HISS gives a Fe atom occupying a Hf lattice site in monoclinic HfO<sub>2</sub> (M<sub>tot</sub> = 6 μ_B at q = +2, M<sub>tot</sub> = 5 μ_B at q = +1) (remark: the same atoms are lower as another defect; the spin is unsure; such values missed their lab check) a vertical emission energy if radiative (electron capture at charge +2) of 4.43 eV. DD-r2SCAN gives S on N's site in beta-Si3N4 (P63/m) (on the N site with 3 Si neighbours at a mean 1.74 Å, net spin 0 μB at charge -1 and 1 μB at charge -2, in a metastable form at charge -1) (remark: it has rearranged away from the named sites; one charge is never the lowest (negative U); such values missed their lab check) a vertical emission energy if radiative (electron capture at charge -1) of 0.69 eV, a vertical photoionization energy (electron release from charge -2) of 3.25 eV, a vertical emission energy if radiative (hole capture at charge -2) of 3.70 eV and a vertical photoionization energy (hole release from charge -1) of 6.26 eV.